AuYZn in No. 107 | PBE (remark: doubtful: it includes the strain energy of another functional's geometry) | formation enthalpy -0.55 eV/atom
HfN4TiZr2 in No. 187, 3:3 superlattice | PBE | formation enthalpy -1.65 eV/atom
SnSi2Ge3 in Imm2 | PET-MAD-S 1.6 (machine-learned potential) | formation enthalpy 0.04 eV/atom
AgCuIn2Se4 in No. 82 | revTPSS (remark: doubtful: it includes the strain energy of another functional's geometry) | formation enthalpy -0.33 eV/atom
BaMoO6SrW in No. 123, 2:2 superlattice | PBEsol | formation enthalpy -2.51 eV/atom
Au2B4C4InLi in No. 164, 1:1 superlattice | r2SCAN+rVV10 | formation enthalpy 0.22 eV/atom
Mo4S4Se3Te in Pm | PET-OMAD-S+D3(BJ) (machine-learned potential) | formation enthalpy -0.83 eV/atom
Mo2N4TiZr in No. 25, 2:2 superlattice | PBE (remark: doubtful: it includes the strain energy of another functional's geometry) | formation enthalpy -0.87 eV/atom